Computed values

Sr8N4S [F-43m] | DFT-HSE06 | computed minimum vertical gap between the valence and conduction bands: 1.06 eV | computed fundamental gap including spin–orbit effects: 1.06 eV
Cr5O9 [P-1] | r²SCAN+U | avg. Bader vol. (Cr): 7.2 Å3 | avg. Bader vol. (O): 11.1 Å3
Fr2Np3O8(TeO3)2 [P-1] | r²SCAN+U | modulus of the Np atomic spin moment with SO coupling: 0.75 μB
La3Ag3Au2 [P-62m] | DFT-r2SCAN | (ρλ)_max (worst transport axis): 18.7 ×10⁻¹⁶ Ω m²
Ru3Al2Si3 [P-1] | DFT-r2SCAN | E above hull: 0.0 meV atom⁻¹ | E_coh per atom: 5.71 eV per atom | density: 6.58 g/cm^3
CaLa4P5 [Immm] | r²SCAN+rVV10 | stiffness coefficient c11: 115 GPa | stiffness coefficient c12: 34.0 GPa | stiffness coefficient c13: 64.4 GPa | stiffness coefficient c22: 146 GPa | stiffness coefficient c23: 35.9 GPa | stiffness coefficient c33: 110 GPa
SrAlSn [P-6m2] | DFT-r2SCAN | shortest Al–Sn bond length: 2.64 Å | shortest Sr–Al bond length: 3.28 Å | shortest Sr–Sn bond length: 3.45 Å
Ga3ThBr7 [Cm] | r²SCAN+rVV10 | computed minimum vertical gap between the valence and conduction bands: 3.33 eV | computed fundamental gap including spin–orbit effects: 3.08 eV
Ca4GaN [Cmcm] | r²SCAN+rVV10 | Fermi-level DOS projected onto Ca 3d orbitals (per eV per Ca atom): 0.32 | Fermi-level DOS projected onto Ga 4s orbitals (per eV per Ga atom): 0.011 | Fermi-level DOS projected onto Ga 4p orbitals (per eV per Ga atom): 0.88 | Fermi-level DOS projected onto N 2p orbitals (per eV per N atom): 0.033
ordered Ti2Ga0.5Al2.5 [P4/m] | DFT-r2SCAN | L* (CIELAB colour): 77 | colour parameter a*: 0.00 | yellowness (b*): 1 | CIELAB chroma C*: 1
LaY4Se5 [R-3m] | DFT-r2SCAN | stiffness coefficient c11: 126 GPa | stiffness coefficient c12: 46.3 GPa | stiffness coefficient c13: 70.8 GPa | stiffness coefficient c33: 104 GPa | stiffness coefficient c44: 64.8 GPa | stiffness coefficient c14: 32.9 GPa
MgPd9Sb2 [P4/mmm] | DFT-r2SCAN | absorptive part of the interband relative permittivity at 3 eV: 12 | absorptive part of the interband relative permittivity at 5 eV: 6.0